formula  space group  theory  remark  result
Pt4Sr2Si2As  I-4m2, no. 119  DFT-r2SCAN  metallic, and in good metals electrons carry most of the heat  bulk over shear modulus 2.62; longitudinal sound speed 4.12 km/s; transverse sound speed 2.07 km/s; mean sound speed 2.33 km/s; Debye temperature 256 K; minimum lattice thermal conductivity 0.63 W/(m K)
Al6ZnRu5  Immm, no. 71  DFT-r2SCAN  -  field gradient Vzz (Zn) 3.65 ×10²¹ V/m²; field gradient's asymmetry (Zn) 0.84; quadrupole coupling size (Zn) 10.8 MHz; highest NQR line (Zn) 2.92 MHz
NdH2Br  R-3m, no. 166  r²SCAN+rVV10  4f levels left out  energy above hull 0.0 meV/atom; density 5.41 g/cm³
Sr2Zn3Ga4Ge  P-4m2  DFT-r2SCAN  -  unscreened plasma energy of free electrons 4.84 eV; least unscreened plasma energy over polarisations 2.88 eV; lowest plasmon 12.78 eV; plasmonic quality −ε1/ε2 at 633 nm 0.15; sunlight absorbed by an opaque piece 38 %; daylight through a 10 nm film 22 %
PtRu4Zr5  P4/mmm, no. 123  DFT-r2SCAN  -  mean Bader basin volume (Zr) 13.1 Å³; mean Bader basin volume (Ru) 21.7 Å³; mean Bader basin volume (Pt) 23.5 Å³
CsHIBr  Pm, no. 6  r²SCAN+rVV10  -  field gradient Vzz (Cs) 1.75 ×10²¹ V/m²; field gradient's asymmetry (Cs) 0.66; quadrupole coupling size (Cs) 0.145 MHz; highest NQR line (Cs) 0.030 MHz; field gradient Vzz (H) 0.56 ×10²¹ V/m²; field gradient's asymmetry (H) 0.01
MnCoMg14O16  P4/mmm, no. 123  DFT-r2SCAN  -  Neel temperature 55 K; mean field temperature 178 K; Curie Weiss temperature -165 K; magnon bandwidth 33 meV; fastest magnon speed 14 km/s; slowest magnon speed 3.1 km/s
BeLiRbTe2  I-4m2, no. 119  r²SCAN+rVV10  -  field gradient Vzz (Rb) -1.42 ×10²¹ V/m²; field gradient's asymmetry (Rb) 0.00; quadrupole coupling size (Rb) 4.58 MHz; highest NQR line (Rb) 2.29 MHz; field gradient Vzz (Li) -0.032 ×10²¹ V/m²; field gradient's asymmetry (Li) 0.00
PtPd2Ta  I-4m2, no. 119  DFT-r2SCAN  -  width of hyperbolic range 0.00 eV; mean interband ε2 from 800 to 2500 nm 13
Al2ZnLa4  R-3m, no. 166  DFT-r2SCAN  -  colour CIELAB (L*) 79; colour CIELAB (a*) 4; colour CIELAB (b*) -5; colour CIELAB (C*) 6
LaY2ScS6  R3  r²SCAN+rVV10 shifted to the HSE06 gap  -  refractive index at long wavelengths 2.40; electronic permittivity 5.77; refractive index at 589 nm 2.55; birefringence at long wavelengths 0.033; birefringence at 589 nm 0.035; Abbe number 12
CuInHfSe4  Imma  DFT-r2SCAN  -  electrons per atom (filled shells, Cu 3d) 9.8; band centre from the valence band top (filled shells, Cu 3d) -1.60 eV; electrons per atom (filled shells, In 5s) 1.0; band centre from the valence band top (filled shells, In 5s) -6.30 eV; electrons per atom (filled shells, In 5p) 1.6; electrons per atom (filled shells, Hf 5d) 2.5